Simulation summary

1. HfFeSb in F-43m: r2SCAN ΔH<sub>f</sub> -0.33 eV atom⁻¹
2. rock-salt MgO (100) with a cubic HoTe (100) overlayer: r2SCAN+rVV10 minimum interfacial distance 3.51 Å, dipole-induced potential shift at the interface -0.0294 eV
3. cubic ZnAl<sub>2</sub>O<sub>4</sub> (110)/cubic MgAl<sub>2</sub>O<sub>4</sub> (110) heterostructure: r2SCAN+rVV10 with HSE06 band edges valence band offset E<sub>v</sub>(ZnAl<sub>2</sub>O<sub>4</sub>) − E<sub>v</sub>(MgAl<sub>2</sub>O<sub>4</sub>) 0.510 eV, conduction band offset E<sub>c</sub>(ZnAl<sub>2</sub>O<sub>4</sub>) − E<sub>c</sub>(MgAl<sub>2</sub>O<sub>4</sub>) -0.721 eV
4. tetragonal Ta<sub>2</sub>B (101) contact on cubic Li<sub>2</sub>Te (111): r2SCAN+rVV10 with HSE06 band edges (remark: this method failed a lab check: a barrier's change between two metals on one substrate) n-type Schottky barrier 0.577 eV, p-type Schottky barrier 2.34 eV